DFT results

## otherwise H-saturated Si(001)(2×1) containing rebonded SB steps, reaction Si2Cl6(g) → Si2Cl5* + Cl* (dissociative adsorption) at two neighbouring rebonded atoms at a step's foot (bare Si and bare Si), 4.73 nm² surface cell
r²SCAN+rVV10 results
remark: the saddle covers only part of the step
zero-point correction to the activation barrier (from the adsorbed state): -0.01 eV
zero-point correction to the transition-state energy (relative to the separated reactants): 0.00 eV

## Ge(001)-(2×1):Cl, reaction SiH4(g) + Cl* → H* + SiH3Cl(g) (exchange with a surface group; the two bonds swap partners) at a surface Ge atom, 2.56 nm² surface cell
r²SCAN+rVV10 results
zero-point correction to the activation barrier (from the adsorbed state): -0.03 eV
zero-point correction to the transition-state energy (relative to the separated reactants): 0.02 eV
zero-point correction to the adsorption energy before reaction: 0.05 eV
zero-point correction to the reaction energy (from the separated reactants to the separated products): 0.03 eV

## α-cristobalite SiO2(101) with 4.9 single silanols per nm², etch step (*O)3HfF + HCl(g) → (*O)2HfClF···*OH (HCl adding across the Hf-O back bond; Hf in place of the reacting Si atom), 1.63 nm² cell
r²SCAN+rVV10 results
remark: a lower adsorbed state, with the proton already passed, may exist
zero-point correction to the activation barrier (from the adsorbed state): -0.04 eV
zero-point correction to the adsorption energy before reaction: 0.06 eV

## clean Si(001)-2×1 having a lone germanium atom in the subsurface position just under the site, reaction SiH3CH3(g) → SiH2CH3* + H* (dissociative adsorption) at the two atoms of one dimer (bare Si and bare Si), 2.36 nm² surface cell
r²SCAN+rVV10 results
zero-point correction to the activation barrier (from the adsorbed state): -0.02 eV
zero-point correction to the transition-state energy (relative to the separated reactants): 0.00 eV
zero-point correction to the adsorption energy before reaction: 0.03 eV
zero-point correction to the reaction energy (from the separated reactants to the product): 0.05 eV

## otherwise H-covered 4H-SiC(000-1) with bilayer steps, reaction GeH4(g) → GeH3* + H* (dissociative adsorption) at two neighbouring atoms of a step's edge (bare Si and bare Si), 2.62 nm² cell
r²SCAN+rVV10 results
remark: a structure isn't fully relaxed; its electronic state is in doubt
zero-point correction to the activation barrier (from the adsorbed state): -0.04 eV
zero-point correction to the transition-state energy (relative to the separated reactants): -0.01 eV
zero-point correction to the adsorption energy before reaction: 0.03 eV
zero-point correction to the reaction energy (from the separated reactants to the product): 0.09 eV